a shorted capacitor of polar (Pca21) Hf0.5Zr0.5O2 (001) between Mo(110) electrodes, 8 cation planes thick, ordered alloy, bcc Mo strained to fit the film, abrupt single-domain model, polarization counted from cubic fluorite, polarized from bottom to top, with one O vacancy between cation planes 3 and 4 from the bottom, on a site that is threefold in the bulk, one per 79 Å², neutral cell, planes counted from the interface that the polarization points away from | r²SCAN+rVV10 (remark: not checked against measurements; the defect is spread over several sites) | out-of-plane polar offset Δz(cation–anion) at cation plane 2: 0.12 Å | out-of-plane polar offset Δz(cation–anion) at cation plane 3: 0.18 Å | out-of-plane polar offset Δz(cation–anion) at cation plane 4: 0.31 Å | out-of-plane polar offset Δz(cation–anion) at cation plane 5: 0.32 Å | out-of-plane polar offset Δz(cation–anion) at cation plane 6: 0.33 Å | out-of-plane polar offset Δz(cation–anion) at cation plane 7: 0.33 Å